DFT results

At the HSE06 level, the ULa2O6 (11-20) surface (P-3m1, No. 164) (7.8 Å thick) shows an ionization potential of 5.37 eV. At the LDA level, Mn2FeB2 (P4/mbm, No. 127) shows a magnetic moment of 0.77 μB/atom. At the r2SCAN level, the (110) surface of Co3AlSi5 (C2/c) (9.7 Å film) shows a density of states within about 0.2 eV of the Fermi level of 0.542 states/eV per atom. According to HSEsol, a slab cut parallel to the (110) plane of TiCo2Si (roughly 8 Å in thickness, outermost Co sites occupied by Fe) (remark: doubtful) has a density of states within about 0.2 eV of the Fermi level of 0.477 states/eV per atom. According to vdW-DF-cx, Sc6Te3S2 (C2) has a density of states within about 0.4 eV of the Fermi level of 0.658 states/eV per atom. At the DD-RSH-CAM level, a neutral Cl interstitial in MgMnBi2S4Cl2 (C2/m) (30-atom cell) (remark: not the ground state) shows a computed widest gap near the Fermi level of 1.512 eV, a computed gap between filled and empty levels of 0.366 eV, a net spin moment of the cell of 14 μB and a largest spin moment on one atom of 4.636 μB. At the PBEsol level, Cs2KMoCl6 (Fm-3m, No. 225) shows a volume of 30.6 Å³/atom. According to HISS, a neutral Ga vacancy in SrGa2Se2Te2 (Cccm) (28-atom cell) has a computed widest gap near the Fermi level of 1.746 eV, a computed gap between filled and empty levels of 0.036 eV, a net spin moment of the cell of 1 μB and a largest spin moment on one atom of 0.161 μB. According to HSE06, Zn4O3S (I-42m, No. 121) has a computed band gap of 2.33 eV. At the r2SCAN level, the PdIn2 (111) surface (Fm-3m, No. 225) (7.3 Å thick) (remark: doubtful) shows a density of states within about 0.2 eV of the Fermi level of 0.450 states/eV per atom. According to HSE06+D3, AgC4N3 (silver tricyanomethanide) (Ima2, No. 46) has a computed widest gap near the Fermi level of 4.874 eV and a computed gap between filled and empty levels of 4.874 eV. According to LDA (VWN), face-centered cubic gold has a density of states within about 0.4 eV of the Fermi level of 0.292 states/eV per atom. At the HISS level, the (010) surface of CdZnS2 (Cm) (7.9 Å film) shows a computed band gap of 3.48 eV. According to r2SCAN, a neutral As vacancy (V(As)) (next to 4 Al) in InAl3As3Sb (Pm, No. 6) (cell size N_atoms = 32) has a mean outward shift of the defect site's first shell of neighbours of -0.123 Å and a largest shift of a host atom of 0.677 Å. According to r2SCAN, Ti2VPtN (Cmmm) has a volume of 13.1 Å³/atom. According to PBEsol, a neutral Al vacancy (V(Al)) (10-fold site) in Ba3Al5 (P6_3/mmc, No. 194) (cell size N_atoms = 32) has a density of states within about 0.4 eV of the Fermi level of 0.536 states/eV per atom. According to LDA, Mg4RhNi (I422) (remark: doubtful) has a density of states within about 0.2 eV of the Fermi level of 0.478 states/eV per atom. According to r2SCAN+SOC, La substituting for Sr (La(Sr)) in Sr2Zn4AlSn3 (P-4m2, No. 115) (on 1 of 8 sublattice sites) (remark: doubtful) has a density of states within about 0.4 eV of the Fermi level of 0.213 states/eV per atom. At the rev-vdW-DF2 level, the Nb4RhPt3 (110) surface (P4/mmm, No. 123) (9.9 Å thick) shows a computed band gap of 0.00 eV. At the HSE06 level, the Hf3TiAs4 (11-20) surface (P3m1, No. 156) (3.7 Å thick) shows a density of states within about 0.2 eV of the Fermi level of 0.381 states/eV per atom. At the LDA level, IrPtCo6Ni2 (Pm, No. 6) (remark: doubtful: it includes the strain energy of another functional's geometry) shows an energy of mixing from IrCo3Ni and PtCo3Ni in the R3m structure of 6.441 meV/atom. At the r2SCAN level, a neutral Bi vacancy in NaGeBiTe3 (P3m1) (24-atom cell) (remark: doubtful: the moment doesn't fit the electron count, so bands are partly filled on this k-mesh) shows a net spin moment of the cell of 0.565 μB and a largest spin moment on one atom of 0.122 μB. According to HSE06, Mg6RhAg (I4/mmm, No. 139) has a density of states within about 0.2 eV of the Fermi level of 0.283 states/eV per atom. According to MACE-MPA-0 (machine-learned potential), C substituting for As (C(As)) in Cd2Ge2P3As (C2, No. 5) (on 1 of 4 sublattice sites) has a substitution energy of 2.37 eV. At the TASK level, the MgZn2P2 (11-20) surface (P-3m1, No. 164) (7.8 Å thick) shows an electron affinity of 2.60 eV. At the HSE06+D3(BJ) level, neutral interstitial Ni (Ni(i)) in RhNi3Se8 (P-3m1, No. 164) (supercell size: 36 atoms, reference: pure elements) (remark: doubtful: it includes the strain energy of another functional's geometry) shows a formation energy of -0.33 eV. According to PBEsol, the YNiCuZn (11-20) surface (R3m, No. 160) (8.3 Å thick) has a computed band gap of 0.00 eV. According to PBEsol, YbCdGe (P31m, No. 157) has a lattice constant a of 7.168 Å and a lattice constant c of 4.345 Å. At the r2SCAN+rVV10 level, a neutral F interstitial in NaFeAlH6 (P312) (72-atom cell) (remark: doubtful: the cell's symmetry or starting geometry may have kept it from a lower structure) shows a largest spin moment on one atom of 0.150 μB. According to HSE06, a neutral Te vacancy (V(Te)) (site 1 of 4) in a sheet of ReTe2 (rhenium ditelluride) (cell size N_atoms = 36) has a computed widest gap near the Fermi level of 0.863 eV and a computed gap between filled and empty levels of 0.863 eV. At the SOGGA11 level, Cu3V2O8 (copper(II) orthovanadate) (P2_1/c, No. 14) (remark: not the ground state; doubtful: the moment doesn't fit the electron count, so bands are partly filled on this k-mesh) shows a largest spin moment on one atom of 0.601 μB. At the PBEsol level, LaYAg2 (P4/mmm) shows a lowest optical phonon at the zone centre (negative if imaginary) of 70.42 cm⁻¹.